Calculated properties

* orthorhombic intermetallic Rh2CdSn3 (Fmmm, orthorhombic): TPSS calculated E_gap 0.00 eV
* hexagonal NaZnAs (sodium zinc arsenide) (P-6m2, hexagonal): PET-MAD-S 1.6 (machine-learned potential) E_f -0.52 eV per atom
* orthorhombic intermetallic Ir2CuMg (Cmm2, orthorhombic): r2SCAN+rVV10+SOC near-Fermi-level density of states (DOS, window half-width ≈ 0.4 eV) 0.673 states/eV per atom
* monoclinic CaTlInBr3Cl (Cm, monoclinic): r2SCAN (remark: doubtful) hole eff. mass (directional harmonic avg.) 2.053 m_e
* orthorhombic intermetallic Ti4PtAg (Cmmm, orthorhombic): r2SCAN D_calc 8.344 g/cc, average nearest-neighbor distance ⟨d_NN⟩ 2.772 Å, cell length a 4.391 Å, unit-cell parameter b 10.21 Å, c-axis lattice parameter 4.390 Å, Pt-site bond length averaged over the 12 nearest neighbours 2.884 Å
* tetragonal Ca4Bi2O (calcium bismuth oxide) (I4/mmm, tetragonal), under +3% shear between [100] and [001]: r2SCAN E(ε) − E(0) 2.114 meV per atom, shearing stress (τ) 0.853 GPa
* monoclinic intermetallic TiV5 (C2/m, monoclinic): r2SCAN near-Fermi-level density of states (DOS, window half-width ≈ 0.2 eV) 1.641 states/eV per atom
* tetragonal Li2NaAuO (lithium sodium gold oxide) (P4/mmm, tetragonal): PBEsol on HSE06 bands+SOC directionally averaged electron mobility at 300 K 161.0 cm²/(V s), basal-plane electron mobility at 300 K 137.5 cm²/(V s), c-axis electron mobility μ_n (300 K) 207.9 cm²/(V s), μ_p at 300 K (isotropic average) 274.3 cm²/(V s), hole mobility within the (001) plane at 300 K 308.8 cm²/(V s), out-of-plane (c-axis) hole mobility at 300 K 205.2 cm²/(V s)
* cubic intermetallic Ti2PdAg (Fm-3m, cubic): vdW-DF2 magnetic moment 0.48 μB/atom
* rhombohedral NaGaIn2F6 (sodium gallium indium fluoride) (R-3m, rhombohedral): r2SCAN D_calc 4.898 g/cc, average nearest-neighbor distance ⟨d_NN⟩ 2.157 Å, cell length a 5.933 Å, c-axis lattice parameter 14.56 Å, avg. 1NN shell distance (F site) 1.905 Å
* LiS8 (P-1), at 4.5 GPa: rVV10 atomic volume 19.0 Å³/atom
* orthorhombic Li3Sc3Ag3Al2Ga (Imm2, orthorhombic), ε_biax = +1% in the (001) plane, all other strains zero: r2SCAN lowest zone-center optical phonon frequency (negative if imaginary) 67.27 1/cm
* cubic MgLu3O (magnesium lutetium oxide) (Pm-3m, cubic), ε_biax = +3% in the (111) plane, all other strains zero: SCAN+rVV10 near-Fermi-level density of states (DOS, window half-width ≈ 0.2 eV) 0.536 states/eV per atom, E(ε) − E(0) 19.64 meV per atom, mean in-plane stress σ_∥ (positive = tensile) 5.330 GPa
* tetragonal CsMg4P2As (P4/mmm, tetragonal): LDA (VWN) calculated E_gap 1.16 eV
* orthorhombic B3N2P (Imm2, orthorhombic), (100) biaxial strain, ε = +3.6%: HSE06 calculated E_gap 1.12 eV
* tetragonal CuFeSb (copper iron antimonide) (P4/nmm, tetragonal): PET-OMat-S (machine-learned potential) lowest zone-center optical phonon frequency (negative if imaginary) 84.18 1/cm
* ZrAuZn4 (P6/mmm), +1.6% biaxial strain in the (11-20) plane, other dimensions held: r2SCAN average nearest-neighbor distance ⟨d_NN⟩ 2.635 Å, smallest first-neighbour distance of zirconium 2.933 Å, longest Zr bond length in the first coordination shell 3.048 Å
* monoclinic KRbLaYTeS3 (Pm, monoclinic): LDA E_f -1.88 eV per atom
* monoclinic MgCuInS3 (magnesium copper indium sulfide) (Cm, monoclinic): r2SCAN conduction-band effective mass 0.18 m_e
* triclinic ordered W0.5Mo0.5Se1.75S0.25 (P1, triclinic): LDA (remark: doubtful: it includes the strain energy of another functional's geometry) ΔH_mix relative to WMoSe4 (Cm) and WMoS4 (Cm) -0.301 meV per atom
* CuAl4 (R-3m): r2SCAN lowest zone-center optical phonon frequency (negative if imaginary) 95.16 1/cm
* trigonal ordered TiS0.4Se1.2Te0.4 (P3m1, trigonal): optB88-vdW (remark: doubtful: it includes the strain energy of another functional's geometry) E_f -1.21 eV per atom
* trigonal HfNb3C2P2 (P3m1, trigonal): PET-MAD-S 1.6 (machine-learned potential) lowest zone-center optical phonon frequency (negative if imaginary) 102.5 1/cm
* tetragonal BaPdSiGe2 (I4mm, tetragonal): r2SCAN calculated E_gap 0.00 eV